Calculated properties

monoclinic zinc metasilicate (100)/trigonal Mg4Ta2O9 (0001) was studied in r2SCAN+rVV10, where its interface dipole equals 1.18 eV. rhombohedral boron subphosphide (0001)/rhombohedral Ca2Pt3O8 (0001) was studied in r2SCAN+rVV10, where its interface dipole equals 2.38 eV. Within r2SCAN+rVV10, 1L-PbBi2Te4/1L-Bi2Te2S is found to have an interface dipole of -0.037 eV. Within r2SCAN+rVV10, cubic iron (110)/silica (110) (I-42d) is found to have an interface dipole of 0.04 eV. trigonal germanium dioxide (10-10)/cubic zinc gallate (111) was studied in r2SCAN+rVV10, where its interface dipole equals 1.74 eV. Within r2SCAN+rVV10, I4/mmm In(110) on Ia-3 In2O3(100) is found to have an interface dipole of -1.23 eV. cubic copper(I) chloride (110)/cubic silicon (110), coincidence cell 2 was studied in r2SCAN+rVV10, where its interface dipole equals 0.39 eV. Within r2SCAN+rVV10, tetragonal tungsten disilicide (001)/cubic indium oxide (100) is found to have an interface dipole of -0.68 eV. Within r2SCAN+rVV10, Cmm2 V2MoO8(010) on F-43m GaP(110) is found to have an interface dipole of 1.61 eV. 1L-mercuric iodide/1L-gallium(II) sulfide was studied in r2SCAN+rVV10, where its interface dipole equals 0.034 eV. cubic indium antimonide (111)A/rhombohedral alumina (0001) was studied in r2SCAN+rVV10, where its interface dipole equals -0.43 eV. Within r2SCAN+rVV10, trigonal Co2AlSi2 (01-11)/brownmillerite barium indate (100) is found to have an interface dipole of 0.07 eV.